zinc-blende BP in F-43m, interstitial As, charge -1, no free-carrier scattering
functional: r²SCAN + T-matrix and Boltzmann transport
remark: this method missed its lab check on dopants that give free carriers; rough, as it's largely extrapolated to long waves
lattice thermal conductivity κ_L (300 K, 1e21 defects/cm³): 41.8 W/m-K

bixbyite In2O3 in Ia-3, P on O's site, charge +1, P relaxed off the site, no free-carrier scattering, 1e20 defects/cm³
functional: HSE06 (partly with r²SCAN force constants) + T-matrix and Boltzmann transport
remark: the same calculation in r2SCAN missed its lab check on dopants that give free carriers; the defect's scattering is probably a little low
lattice thermal conductivity at room temperature with defect scattering from force-constant changes only: 10.3 W/m-K

sapphire (Al2O3), vanadium substituting for Al, defects with charge -1 and 3 unpaired electrons, no phonon scattering by free carriers, mean over crystal directions
functional: PBEsol (partly with r²SCAN force constants) + T-matrix and Boltzmann transport
remark: the same calculation in r2SCAN missed its lab check on dopants that give free carriers; the defect's scattering is probably a little low; leaves out scattering by the defect's spin or reorientation
phonon thermal conductivity at room temperature and a defect density of 1 × 10¹⁷ cm⁻³: 36.5 W/m-K
κ_lat(300 K) at a defect concentration of 1×10¹⁸ cm⁻³: 36.4 W/m-K
κ_lat(300 K) at a defect concentration of 1×10¹⁹ cm⁻³: 35.9 W/m-K
κ_L at room temperature with 1 × 10²⁰ defects/cm³: 32.0 W/m-K
lattice thermal conductivity κ_L (300 K, 1e21 defects/cm³): 20.4 W/m-K

ZnInGaO4 in R3m, P on Ga's site, ordered model, charge +2, no free-carrier scattering, 1e20 defects/cm³, averaged over directions
functional: HSE06 (partly with r²SCAN force constants) + T-matrix and Boltzmann transport
remark: the same calculation in r2SCAN missed its lab check on dopants that give free carriers; the defect's scattering is probably a little low; the real, disordered material conducts heat much less well
lattice thermal conductivity at room temperature with defect scattering from force-constant changes only: 21.2 W/m-K

4H-SiC in P63mc, #186, Sn substituting for Si (SnSi), 4H polytype, Si(h) site, q = 0, defect concentration 1×10²⁰ cm⁻³
functional: r²SCAN + T-matrix and Boltzmann transport
remark: this method missed its lab check
κ_L (⊥ c, 300 K): 175 W/m-K
lattice thermal conductivity along the c axis at room temperature: 152 W/m-K

wurtzite AlN, Na interstitial (Na_i), +1 charge state, 1 × 10²⁰ defects per cm³, excluding scattering by free carriers, isotropic average
functional: HSE06 (partly with r²SCAN force constants) + T-matrix and Boltzmann transport
remark: the same calculation in r2SCAN missed its lab check on dopants that give free carriers; the defect's scattering is probably a little low
lattice thermal conductivity κ_L at room temperature with the defect modeled as a massless force-constant perturbation: 227 W/m-K

monoclinic HfO2 in P21/c, P on O's site, threefold O site, charge +5, P relaxed off the site, like an interstitial beside a vacancy, no free-carrier scattering, 1e20 defects/cm³, averaged over directions
functional: PBEsol (partly with r²SCAN force constants) + T-matrix and Boltzmann transport
remark: the same calculation in r2SCAN missed its lab check on dopants that give free carriers; the defect's scattering is probably a little low; the host's anharmonic force constants fit less well than usual
lattice thermal conductivity at room temperature with defect scattering from force-constant changes only: 8.72 W/m-K

zinc-blende AlP, H interstitial (H_i), +1 charge state, 1 × 10²⁰ defects per cm³, excluding phonon scattering by free carriers
functional: PBEsol (partly with r²SCAN force constants) + T-matrix and Boltzmann transport
remark: the same calculation in r2SCAN missed its lab check on dopants that give free carriers; the defect's scattering is probably a little low; rough, as an atom is too loosely held to be harmonic; rough, as it relaxed to another structure than r2SCAN's; that move may be an artifact of one k-point
lattice thermal conductivity at room temperature with a boundary scattering length of 20 nm: 9.57 W/m-K
lattice thermal conductivity at room temperature with a boundary scattering length of 100 nm: 17.6 W/m-K
lattice thermal conductivity at room temperature with a boundary scattering length of 1000 nm: 25.3 W/m-K

C in Fd-3m, In on C's site, charge +1, 2 unpaired electrons, no free-carrier scattering
functional: r²SCAN + T-matrix and Boltzmann transport
remark: this method missed its lab check on dopants that give free carriers; leaves out scattering by the defect's spin or reorientation; rough, as its spin state depends on the k-points
phonon thermal conductivity at room temperature and a defect density of 1 × 10¹⁷ cm⁻³: 2300 W/m-K
κ_lat(300 K) at a defect concentration of 1×10¹⁸ cm⁻³: 2050 W/m-K
κ_lat(300 K) at a defect concentration of 1×10¹⁹ cm⁻³: 1210 W/m-K
κ_L at room temperature with 1 × 10²⁰ defects/cm³: 355 W/m-K

wurtzite GaN, As substituting for N (AsN), neutral defects, 1 × 10²⁰ cm⁻³, directionally averaged
functional: HSE06 (partly with r²SCAN force constants) + T-matrix and Boltzmann transport
remark: the same calculation in r2SCAN missed its lab check
LTC at room temperature with the defect modelled solely by its mass difference ΔM: 172 W/m-K
lattice thermal conductivity at room temperature with defect scattering from force-constant changes only: 157 W/m-K

α-Ga2O3, Mo substituting for Ga (MoGa), +3 charge state, 1 × 10²⁰ defects per cm³, excluding phonon scattering by free carriers
functional: HSE06 (partly with r²SCAN force constants) + T-matrix and Boltzmann transport
remark: the same calculation in r2SCAN missed its lab check on dopants that give free carriers; the defect's scattering is probably a little low; the change in the bonds probably reaches beyond the atoms calculated
κ_L (⊥ c, 300 K): 11.8 W/m-K
lattice thermal conductivity along the c axis at room temperature: 13.2 W/m-K

zinc-blende GeSi, In substituting for Si (InSi), ordered model, q = -1, without phonon-carrier scattering
functional: HSE06 (partly with r²SCAN force constants) + T-matrix and Boltzmann transport
remark: the same calculation in r2SCAN missed its lab check on dopants that give free carriers; the real, disordered material conducts heat much less well
phonon thermal conductivity at room temperature and a defect density of 1 × 10¹⁷ cm⁻³: 131 W/m-K
κ_lat(300 K) at a defect concentration of 1×10¹⁸ cm⁻³: 123 W/m-K
κ_lat(300 K) at a defect concentration of 1×10¹⁹ cm⁻³: 94.4 W/m-K
κ_L at room temperature with 1 × 10²⁰ defects/cm³: 50.0 W/m-K
lattice thermal conductivity κ_L (300 K, 1e21 defects/cm³): 19.5 W/m-K

cubic BN, Sb substituting for B (SbB), electrically neutral
functional: PBEsol (partly with r²SCAN force constants) + T-matrix and Boltzmann transport
remark: the same calculation in r2SCAN missed its lab check; from a small supercell, whose images affect the defect strongly
phonon thermal conductivity at room temperature and a defect density of 1 × 10¹⁷ cm⁻³: 860 W/m-K
κ_lat(300 K) at a defect concentration of 1×10¹⁸ cm⁻³: 807 W/m-K
κ_lat(300 K) at a defect concentration of 1×10¹⁹ cm⁻³: 585 W/m-K
κ_L at room temperature with 1 × 10²⁰ defects/cm³: 223 W/m-K

cubic InAs in F-43m, #216, Si substituting for As (SiAs), -1 charge state, excluding phonon scattering by free carriers
functional: HSE06 (partly with r²SCAN force constants) + T-matrix and Boltzmann transport
remark: the same calculation in r2SCAN missed its lab check on dopants that give free carriers; the defect's scattering is probably a little low
phonon thermal conductivity at room temperature and a defect density of 1 × 10¹⁷ cm⁻³: 27.3 W/m-K
κ_lat(300 K) at a defect concentration of 1×10¹⁸ cm⁻³: 27.2 W/m-K
κ_lat(300 K) at a defect concentration of 1×10¹⁹ cm⁻³: 26.8 W/m-K
κ_L at room temperature with 1 × 10²⁰ defects/cm³: 23.6 W/m-K
lattice thermal conductivity κ_L (300 K, 1e21 defects/cm³): 14.7 W/m-K

zinc-blende InP in F-43m, #216, Ta substituting for In (TaIn), 1×10^20 uncharged defects per cm³, each with 2 unpaired electrons
functional: HSE06 (partly with r²SCAN force constants) + T-matrix and Boltzmann transport
remark: the same calculation in r2SCAN missed its lab check; leaves out scattering by the defect's spin or reorientation; from a small supercell, whose images affect the defect strongly
lattice thermal conductivity at room temperature with a boundary scattering length of 20 nm: 4.66 W/m-K
lattice thermal conductivity at room temperature with a boundary scattering length of 100 nm: 12.1 W/m-K
lattice thermal conductivity at room temperature with a boundary scattering length of 1000 nm: 27.9 W/m-K

B1 MgO, As substituting for Mg (AsMg), +1 charge state, excluding phonon scattering by free carriers
functional: PBEsol (partly with r²SCAN force constants) + T-matrix and Boltzmann transport
remark: the same calculation in r2SCAN missed its lab check on dopants that give free carriers; the defect's scattering is probably a little low
phonon thermal conductivity at room temperature and a defect density of 1 × 10¹⁷ cm⁻³: 54.2 W/m-K
κ_lat(300 K) at a defect concentration of 1×10¹⁸ cm⁻³: 54.0 W/m-K
κ_lat(300 K) at a defect concentration of 1×10¹⁹ cm⁻³: 52.5 W/m-K
κ_L at room temperature with 1 × 10²⁰ defects/cm³: 42.7 W/m-K
lattice thermal conductivity κ_L (300 K, 1e21 defects/cm³): 21.7 W/m-K